First-principles data

When a self-supporting film (orientation (110), thickness 2.95 nm) of cubic Ru-Al compound RuAl (Pm-3m) (thickness: 14 atomic layers, top-side adsorbate: ordered F at 7.9 atoms/nm², temperature: 300 K, transport direction: [001]) is calculated with PBEsol on rescaled r2SCAN geometries (remark: not checked against measurements; functionals differ widely on its moments), the ballistic Landauer conductance per unit width at μ − E$_F$ = -0.2 eV is 46.6 G₀/nm, the ballistic Landauer conductance per unit width at μ − E$_F$ = -0.1 eV is 46.2 G₀/nm, the ballistic Landauer conductance per unit width at μ − E$_F$ = +0.1 eV is 42.2 G₀/nm and the ballistic Landauer conductance per unit width at μ − E$_F$ = +0.2 eV is 38.1 G₀/nm.